First-principles data

orthorhombic Y3Ge5 / r2SCAN / E_f: -0.77 eV per atom